TiSn2NbSe8 (P3m1), -2% biaxial strain in the (0001) plane by OFR2 => density of states within about 0.4 eV of the Fermi energy 0.290 states/eV per atom
Ni3 Pt1 Ta8 (I4/m, No. 87) by DFT-PBEsol => density of states within about 0.4 eV of the Fermi energy 0.874 states/eV per atom, E − E(P422 ordering) 6.676 meV per atom
EuCd2 (Imma) by N12 => density of states within about 0.4 eV of the Fermi energy 1.580 states/eV per atom, spin polarization P close to the Fermi level 64.71 %, maximum atom-resolved spin moment 6.648 μB
La5 Nb2 O12 (C2/m, No. 12), +1.5% uniaxial strain along [100] by DFT-PBEsol => density of states within about 0.4 eV of the Fermi energy 0.103 states/eV per atom, total energy per atom referenced to zero strain 1.717 meV per atom, stress along the uniaxial loading direction (positive for tension) 2.483 GPa
CuAl2O4 spinel, -1% uniaxial strain along [001] by MVS => density of states within about 0.4 eV of the Fermi energy 0.412 states/eV per atom, spin polarization P close to the Fermi level -99.58 %, maximum atom-resolved spin moment 0.672 μB
Al7 Co1 Cu6 (P2/m, No. 10), +1.5% biaxial strain in the (001) plane, other dimensions held by DFT-PBEsol (remark: doubtful: the k-mesh, or the interpolation on it, may be too coarse) => density of states within about 0.4 eV of the Fermi energy 0.270 states/eV per atom
C3 Te2 (Cmce, No. 64), at 8 GPa by r2SCAN+D4 => density of states within about 0.4 eV of the Fermi energy 0.378 states/eV per atom
Cu6Fe2ZrS8 (P-4m2) by BEEF-vdW (remark: not the ground state; doubtful: the average over energy may be far from the value at the Fermi level itself, and can even change the other way) => density of states within about 0.4 eV of the Fermi energy 0.497 states/eV per atom
TiCu6Al5 (Cmmm) by DFT-r2SCAN => density of states within about 0.4 eV of the Fermi energy 0.410 states/eV per atom
Bi1 S3 Sb3 (R-3m, No. 166), -1% biaxial strain in the (0001) plane by r2SCAN+D3(BJ) => density of states within about 0.4 eV of the Fermi energy 0.085 states/eV per atom, total energy per atom referenced to zero strain 1.530 meV per atom, average in-plane stress (tensile positive) -0.928 GPa
Si5 Te6 (C2/m, No. 12) by WC => density of states within about 0.4 eV of the Fermi energy 0.410 states/eV per atom
Ga2Al4N3As3 (Cm), +1% uniaxial strain along [010] by DFT-r2SCAN => density of states within about 0.4 eV of the Fermi energy 0.067 states/eV per atom, total energy per atom referenced to zero strain 0.597 meV per atom, stress along the uniaxial loading direction (positive for tension) 1.278 GPa
Al2 N3 Ti1 (Cmmm, No. 65), on the lattice of Sc2TiN3 by DFT-PBEsol => density of states within about 0.4 eV of the Fermi energy 0.266 states/eV per atom, isotropic shear modulus μ (Hill approximation) 92.48 GPa, E_VRH 219.2 GPa, Poisson's ratio ν_H in the Hill approximation 0.185, aggregate compressional wave velocity V_P 7.918 km s⁻¹, transverse sound velocity v_t of the polycrystalline aggregate 4.921 km s⁻¹
Pd3TaTeSe7 (Pm), -2.4% uniaxial strain along [001] by r2SCAN+D3(BJ) => density of states within about 0.4 eV of the Fermi energy 0.404 states/eV per atom
Ag1 Cu4 In4 Pt3 (P3m1, No. 156) by DFT-r2SCAN => density of states within about 0.4 eV of the Fermi energy 0.305 states/eV per atom
Al6 Ir1 Ni4 Pt1 (I4mm, No. 107) by HSEsol => density of states within about 0.4 eV of the Fermi energy 0.272 states/eV per atom
Co2 Ir1 Lu3 (P-3m1, No. 164), on the lattice of Sc3IrCo2 by GAM => density of states within about 0.4 eV of the Fermi energy 0.414 states/eV per atom, spin polarization P close to the Fermi level 7.50 %, maximum atom-resolved spin moment 0.442 μB
LaNiNb2O7I (P4/mmm) by DFT-r2SCAN => density of states within about 0.4 eV of the Fermi energy 0.130 states/eV per atom
CHN5Te3 (Cc, No. 9) by HSE06+D3(BJ) => density of states within about 0.4 eV of the Fermi energy 0.171 states/eV per atom
C18H12AgS12 (P-1, No. 2) by N12 => density of states within about 0.4 eV of the Fermi energy 0.142 states/eV per atom
Al4 Cu2 Nb1 W1 (C222, No. 21), C222 order by r2SCAN+SOC => density of states within about 0.4 eV of the Fermi energy 0.554 states/eV per atom
Bi1 Te1 (F-43m, No. 216) by DFT-PBEsol => density of states within about 0.4 eV of the Fermi energy 0.795 states/eV per atom, energy difference ΔE vs. the rock salt (B1) structure 340.4 meV per atom
Co1 Ni2 Ru1 Si8 (R-3m, No. 166), -1% uniaxial strain along [1-100] by DFT-PBEsol => density of states within about 0.4 eV of the Fermi energy 0.270 states/eV per atom, total energy per atom referenced to zero strain 0.714 meV per atom, stress along the uniaxial loading direction (positive for tension) -1.710 GPa
Bi6 Ce2 La1 Sn3 (C2/m, No. 12) by DFT-PBEsol => density of states within about 0.4 eV of the Fermi energy 1.652 states/eV per atom